DFT results

Na2LiTaS4 (P-42m), Mo substituting for Ta, 1 in 4 by AM05 -> ΔE$_{sub}$ 2.3 eV
Ir$_{3}$In$_{7}$ (Im-3m), Ru$_{Ir}$, 1 of 12 replaced by r2SCAN+rVV10 (remark: doubtful: the k-mesh, or the interpolation on it, may be too coarse) -> ΔE$_{sub}$ 0.9 eV
YSc$_{5}$N$_{6}$ (P4/mmm), Pb$_{Sc}$ (site 2 of 3), 1 of 20 replaced by MS1 (remark: doubtful: it includes the strain energy of another functional's geometry) -> ΔE$_{sub}$ 7.2 eV
IrGe$_{4}$ (P3$_{1}$21), In$_{Ge}$ (site 2 of 3), 1 of 24 replaced by DFT (r2SCAN) -> ΔE$_{sub}$ 0.2 eV
Sc5Ge3 (Fmmm), Zr substituting for Sc (14-fold site), 1 in 20 by DFT-PBEsol -> ΔE$_{sub}$ 0.2 eV
Ti$_{3}$Nb$_{3}$Al$_{10}$ (Cmmm), Hf$_{Nb}$ (next to 12 Al), 1 of 6 replaced by PET-OMAD-S (machine-learned potential) -> ΔE$_{sub}$ -0.2 eV
ordered Rb$_{0.5}$K$_{0.5}$MgH$_{3}$ (P4/mmm), Ba$_{K}$, 1 of 4 replaced by hybrid DFT (HSE06) (remark: doubtful: it includes the strain energy of another functional's geometry) -> ΔE$_{sub}$ 0.0 eV
Sc2S3 (Fddd), Au substituting for Sc (site 1 of 2), 1 in 16 by DFT-PBEsol -> ΔE$_{sub}$ 6.1 eV
fluorite-type AuAl$_{2}$, Li$_{Al}$, 1 of 32 replaced by r2SCAN+SOC (remark: doubtful) -> ΔE$_{sub}$ 0.3 eV
Mn$_{2}$Co$_{3}$Ge (P-3m1), Sb$_{Ge}$, 1 of 6 replaced by DFT-PBEsol -> ΔE$_{sub}$ 0.9 eV
PdSn$_{4}$ (C2/m), Au$_{Pd}$, 1 of 6 replaced by BEEF-vdW (remark: doubtful: it includes the strain energy of another functional's geometry) -> ΔE$_{sub}$ 0.8 eV
TeS$_{2}$ (C2), Se$_{S}$, 1 of 16 replaced by HSE06+D3(BJ) (remark: doubtful: it includes the strain energy of another functional's geometry) -> ΔE$_{sub}$ 0.1 eV